Simulation summary

formula  space group  theory  result
NaSbF6 (sodium antimony hexafluoride)  R-3  r2SCAN  ρ 3.55 g/cm^3; energy relative to the most stable decomposition products -193 meV/atom; energy of cohesion 3.84 eV atom⁻¹
BiSi2Se6  P21/c  r²SCAN+rVV10  ρ 4.76 g/cm^3; energy relative to the most stable decomposition products 39 meV/atom; energy of cohesion 3.57 eV atom⁻¹
Ti7Co3Zn2C7  P4/mmm  PBEsol  compression modulus 229 GPa
Li2Ti2VN5  Cc  r2SCAN  cell volume per atom 11 Å³/atom
K2ZrCl3F3  P-3  HSE06  theoretical band gap E_g 6.1 eV
CrRu4Ga2Al  R-3m  r2SCAN  cell volume per atom 13 Å³/atom
ZrNbFe4  F-43m  r2SCAN  cell volume per atom 14 Å³/atom
La4Y2O9  C2/m  HSE06  theoretical smallest direct gap 5.19 eV; theoretical E_gap with SO coupling 4.95 eV